Calculated properties

Q: What does DFT-PBEsol give for Au$_{5}$Mn$_{2}$ (space group No. 12)?
A: The largest phonon-limited transport spin polarisation along any direction is 0.00 %, the unsigned mean current spin polarisation with phonon scattering alone is 0.00 % and the phonon-limited resistivity along the most conductive direction at 300 K is 9.26 μΩ·cm.

Q: What does DFT-PBEsol give for GdB (space group No. 63)?
A: The largest phonon-limited transport spin polarisation along any direction is 0.00 %, the unsigned mean current spin polarisation with phonon scattering alone is 0.00 % and the phonon-limited resistivity along the most conductive direction at 300 K is 18.22 μΩ·cm.